When rhombohedral In4GaN2As3 (No. 160) is calculated with PET-MAD-S 1.6 (machine-learned potential), the B0 is 77 GPa. We ran GGA-PBE on NbMo2 (Fmmm) and found that its B0 is 229 GPa. When In2PAs (P-4m2) is calculated with PET-MAD-S 1.6 (machine-learned potential), the B0 is 60 GPa. We ran r²SCAN+D3(BJ) on Ca6GaN5 (P63/mcm) (on the lattice of Sr6GaN5) and found that its B0 is 31 GPa.